First-principles data

a (010)-oriented Li2CuO2 surface (Immm) (5.6 Å thick layer) was studied in DFT (r2SCAN), where its largest atomic spin magnetic moment equals 0.611 μ_B. Within hybrid DFT (HSE06), rock-salt ScP (Fm-3m) is found to have a calculated HOMO-LUMO gap of 0.000 eV.